Simulation summary

[PBEsol] Pt₂Al₃ [No. 164]: a = 4.203 Å, c-axis length = 5.187 Å, D_calc = 9.860 g/cm^3, average nearest-neighbor distance = 2.514 Å; vs expt.: a = 4.208, c = 5.172 Å (Ni2Al3 type); Pt2Al3 (phase not stated): density 9.862 g/cm³ (phase stable below 1794 K, X-ray)
[r2SCAN] Al2PSb [R3m], at 6 GPa: a = 4.008 Å, c-axis length = 19.80 Å, D_calc = 3.738 g/cm^3, average nearest-neighbor distance = 2.397 Å, d_min(Sb–first shell) = 2.536 Å, longest Sb–X distance (X = first-shell neighbor) = 2.591 Å
[r2SCAN+D3(BJ)] TaPt₂Te₆ [No. 12], at 4.5 GPa: a = 20.30 Å, lattice parameter b = 3.894 Å, c-axis length = 5.579 Å, D_calc = 10.06 g/cm^3, average nearest-neighbor distance = 2.692 Å, d_min(Ta–first shell) = 2.740 Å
[PBEsol] Ta4CN [P312]: a = 5.316 Å, c-axis length = 9.824 Å, D_calc = 15.54 g/cm^3, average nearest-neighbor distance = 2.155 Å
[r2SCAN] Y₂VPO₈ [No. 119], -3% biaxial strain in the (001) plane: a = 6.815 Å, c-axis length = 6.275 Å, D_calc = 4.418 g/cm^3, average nearest-neighbor distance = 1.720 Å, d_min(P–first shell) = 1.539 Å, longest P–X distance (X = first-shell neighbor) = 1.539 Å
[PBEsol] WMo [No. 65], +1.6% biaxial strain in the (100) plane: a = 3.108 Å, lattice parameter b = 4.518 Å, c-axis length = 4.514 Å, D_calc = 14.66 g/cm^3, average nearest-neighbor distance = 2.740 Å, d_min(Mo–first shell) = 2.740 Å
[PBE+D3(BJ)] Bi₄S₃Te₃ [No. 8], +1.6% biaxial strain in the (100) plane: a = 19.06 Å, lattice parameter b = 4.262 Å, c-axis length = 7.364 Å, D_calc = 7.364 g/cm^3, average nearest-neighbor distance = 2.936 Å, d_min(Bi–first shell) = 2.767 Å
[PBE] Ga₃As₂Sb [No. 156]: a = 4.180 Å, c-axis length = 10.24 Å, D_calc = 5.152 g/cm^3, average nearest-neighbor distance = 2.519 Å
[PBE] HfWNbC₃ [No. 164], at 15 GPa: a = 3.127 Å, c-axis length = 15.38 Å, D_calc = 12.53 g/cm^3, average nearest-neighbor distance = 2.200 Å, mean distance d_avg of the 6 nearest atoms from the Nb site = 2.210 Å
[PBE] Zr4CoP [P4/mcc]: a = 6.414 Å, c-axis length = 5.416 Å
[PBEsol] Sn₄S₅Se₃ [No. 8], -3.6% uniaxial strain along [010]: a = 12.96 Å, lattice parameter b = 7.149 Å, c-axis length = 7.475 Å, D_calc = 5.078 g/cm^3, average nearest-neighbor distance = 2.590 Å, d_min(Se–first shell) = 2.666 Å
[PBEsol] lithium thiogallate (LiGaS₂) [No. 4], +2.4% uniaxial strain along [100]: a = 6.698 Å, lattice parameter b = 6.171 Å, c-axis length = 7.927 Å, D_calc = 2.854 g/cm^3, average nearest-neighbor distance = 2.286 Å, d_min(Ga–first shell) = 2.205 Å; vs expt.: unstrained LiGaS2 (Pna21): density 2.94 g/cm³ (calculated X-ray density)
[r2SCAN] indium monosulfide (InS) [No. 140]: a = 7.877 Å, c-axis length = 6.609 Å, D_calc = 4.758 g/cm^3, average nearest-neighbor distance = 2.697 Å, smallest separation between any indium atom and another atom = 2.494 Å; vs expt.: InS (orthorhombic, Pnnm): density 5.2 g/cm³ (298 K)
[PBE] CaTi₂O₅ [No. 59], at 5 GPa: a = 3.632 Å, lattice parameter b = 11.49 Å, c-axis length = 4.722 Å, D_calc = 3.635 g/cm^3, average nearest-neighbor distance = 1.884 Å, d_min(Ti–first shell) = 1.721 Å
[PBEsol] MnCo₄Ni₃ [No. 115]: a = 3.506 Å, c-axis length = 6.904 Å, D_calc = 9.135 g/cm^3, average nearest-neighbor distance = 2.433 Å, d_min(Mn–first shell) = 2.479 Å, longest Mn–X distance (X = first-shell neighbor) = 2.515 Å
[PBE+D3(BJ)] HfZrV2S8 [P2/m]: a = 5.929 Å, lattice parameter b = 3.412 Å, c-axis length = 11.14 Å, D_calc = 4.628 g/cm^3, average nearest-neighbor distance = 2.412 Å, lattice angle β of the conventional cell = 90.19 degrees
[PBE] Pt₂Pd₄GeSi₂ [No. 38], -1.6% uniaxial strain along [001]: a = 3.639 Å, lattice parameter b = 11.12 Å, c-axis length = 6.663 Å, D_calc = 11.64 g/cm^3, average nearest-neighbor distance = 2.476 Å, d_min(Pt–first shell) = 2.377 Å
[r2SCAN] GeSb₂Se₂Te₂ [No. 44], at 2 GPa: a = 5.733 Å, lattice parameter b = 5.949 Å, c-axis length = 11.75 Å, D_calc = 6.042 g/cm^3, average nearest-neighbor distance = 2.686 Å
[rVV10] ZnIn2P2I2 [R3m]: a = 4.166 Å, c-axis length = 86.74 Å, D_calc = 4.668 g/cm^3, average nearest-neighbor distance = 2.688 Å
[PBEsol] NiPt [No. 166], -1.2% uniaxial strain along [0001]: a = 2.687 Å, c-axis length = 12.40 Å, D_calc = 16.30 g/cm^3, average nearest-neighbor distance = 2.584 Å, d_min(Ni–first shell) = 2.584 Å, longest Ni–X distance (X = first-shell neighbor) = 2.687 Å
[PBE] Li₂Ca₂SbAs [No. 25], +1.2% uniaxial strain along [100]: a = 4.242 Å, lattice parameter b = 4.437 Å, c-axis length = 7.681 Å, D_calc = 3.339 g/cm^3, average nearest-neighbor distance = 2.753 Å, d_min(Ca–first shell) = 3.204 Å
[PBE] Li₂Be₂CTe [No. 99], at 10 GPa (remark: doubtful): a = 3.289 Å, c-axis length = 6.347 Å, average nearest-neighbor distance = 2.063 Å, d_min(C–first shell) = 1.772 Å, longest C–X distance (X = first-shell neighbor) = 1.772 Å
[PBE] Dy2Ni3B6 [Cmmm]: a = 7.713 Å, lattice parameter b = 8.647 Å, c-axis length = 3.472 Å
[PBEsol] Ti₃PtSi₄ [No. 6]: a = 4.923 Å, lattice parameter b = 3.716 Å, c-axis length = 6.332 Å, D_calc = 6.468 g/cm^3, average nearest-neighbor distance = 2.463 Å, lattice angle β of the conventional cell = 91.64 degrees